DFT results

SnSi3O8 (space group P-4, No. 81) | MACE-MPA-0 (machine-learned potential) | elastic modulus C11: 69.57 GPa | elastic modulus C12: -15.19 GPa | elastic modulus C13: 23.67 GPa | elastic modulus C33: 79.87 GPa | elastic modulus C44: -88.20 GPa
HgS2 (space group Pa-3, No. 205) | PBE (remark: doubtful: the cell is unstable against strain in DFT) | elastic modulus C11: 36.33 GPa | elastic modulus C12: 45.78 GPa | elastic modulus C44: 15.46 GPa
HfNiPb5 (space group P4/mmm) | MACE-MPA-0 (machine-learned potential) | elastic modulus C11: 65.73 GPa | elastic modulus C12: 72.57 GPa | elastic modulus C13: 54.85 GPa | elastic modulus C33: 75.27 GPa | elastic modulus C44: -5.59 GPa
NaCa2Sb3O10 (space group P4/mmm, No. 123) | MACE-MPA-0 (machine-learned potential) (remark: doubtful: the cell is unstable against strain in DFT) | elastic modulus C11: 220.8 GPa | elastic modulus C12: 6.74 GPa | elastic modulus C13: 39.54 GPa | elastic modulus C33: 100.3 GPa | elastic modulus C44: -241.1 GPa
NaK3S2 (space group Fd-3m) | MACE-MPA-0 (machine-learned potential) | elastic modulus C11: -11.56 GPa | elastic modulus C12: 24.47 GPa | elastic modulus C44: 9.84 GPa
RbCuAlN2 (space group P-4m2, No. 115) | MACE-MPA-0 (machine-learned potential) | elastic modulus C11: 98.51 GPa | elastic modulus C12: 29.90 GPa | elastic modulus C13: 23.43 GPa | elastic modulus C33: 80.76 GPa | elastic modulus C44: -11.91 GPa
TiCu (space group P-6m2, No. 187) | SevenNet-l3i5 (machine-learned potential) | elastic modulus C11: 95.30 GPa | elastic modulus C12: 118.2 GPa | elastic modulus C13: 91.31 GPa | elastic modulus C33: 162.0 GPa | elastic modulus C44: 34.66 GPa
Pb2ZnSe3 (space group P-3m1, No. 164) | PBE | elastic modulus C11: 59.32 GPa | elastic modulus C12: 55.67 GPa | elastic modulus C13: 40.52 GPa | elastic modulus C33: 82.86 GPa | elastic modulus C44: 18.25 GPa
HfSi3C4 (space group P3m1) | MACE-MPA-0 (machine-learned potential) | elastic modulus C11: 306.4 GPa | elastic modulus C12: 116.2 GPa | elastic modulus C13: 89.81 GPa | elastic modulus C33: 389.5 GPa | elastic modulus C44: -262.2 GPa
InPGe (space group P63/mmc, No. 194) | PET-OMat-S (machine-learned potential) (remark: doubtful: it relaxed to a cell whose proportions differ from the given one's by over 8%) | elastic modulus C11: 68.78 GPa | elastic modulus C12: 91.63 GPa | elastic modulus C13: 11.38 GPa | elastic modulus C33: 12.25 GPa | elastic modulus C44: 3.39 GPa
A15 V3Al | PBEsol (remark: doubtful: the cell is unstable against strain in DFT) | elastic modulus C11: -233.6 GPa | elastic modulus C12: 378.1 GPa | elastic modulus C44: -208.4 GPa
CsRbGeI6 (space group F-43m, No. 216) | PBEsol (remark: doubtful) | elastic modulus C11: 9.81 GPa | elastic modulus C12: 12.85 GPa | elastic modulus C44: 7.26 GPa